## gallium vacancy near the interface of SiO2 with the (1-100) surface of GaN, 0.6 angstroms inside the GaN from interface 2, at a site with 3 N and 1 O bonds
HSE06 results
remark: one site in one model; a metastable level; a nearby site is lower; a lower state of another sort isn't counted; not converged with the cell's size; this method missed its lab check
vertical charge transition level above the GaN VBM (charge -2 → -3): 3.49 eV
Franck-Condon relaxation energy in charge state -3 after the vertical transition from -2: 0.78 eV
vertical charge transition level above the GaN VBM (charge -3 → -2): 2.04 eV
Franck-Condon relaxation energy in charge state -2 after the vertical transition from -3: 0.67 eV
ΔQ (-2/-3): 2.2 amu^½ Å

## near-interface V_N in a pseudomorphic Al0.5Ga0.5N/GaN(0001) heterostructure, d = 1.5 Å from interface 2 into Al0.5Ga0.5N, the N face (000-1) of GaN against Al0.5Ga0.5N, Al_2Ga_2 coordination
HSE06 results
remark: one site in one model; one charge is only metastable; this method missed its lab check; includes rebonding
vertical charge transition level above the GaN VBM (charge -1 → 0): 2.64 eV
Franck-Condon relaxation energy in charge state 0 after the vertical transition from -1: 0.80 eV
ΔQ (0/-1): 5.1 amu^½ Å

## Ga vacancy near the pseudomorphic Al0.25Ga0.75N/GaN(0001) interface, d = 4.2 Å from interface 2 into GaN, (000-1) N-face of GaN abutting Al0.25Ga0.75N, NN: 4 N
HSE06 results
remark: one site in one model; this method missed its lab check
vertical charge transition level above the GaN VBM (charge -1 → -2): 2.42 eV
Franck-Condon relaxation energy in charge state -2 after the vertical transition from -1: 0.60 eV
vertical charge transition level above the GaN VBM (charge -2 → -1): 1.28 eV
Franck-Condon relaxation energy in charge state -1 after the vertical transition from -2: 0.54 eV
ΔQ (-1/-2): 1.8 amu^½ Å

## interstitial O atom near the interface of Al2SiO5 with GaN(0001), interface 2: N-polar GaN (000-1) vs. amorphous Al2SiO5, site 1.3 Å inside the Al2SiO5, bonded to 2 Al + 1 Si when charged +2, to 3 Al when charged -2
HSE06 results
remark: one site in one model; a metastable level; includes a wider rearrangement of the stack; its depth differs with its charge; this method missed its lab check; includes rebonding
vertical charge transition level above the GaN VBM (charge -1 → -2): 2.95 eV
Franck-Condon relaxation energy in charge state -2 after the vertical transition from -1: 2.27 eV
ΔQ (-1/-2): 10.2 amu^½ Å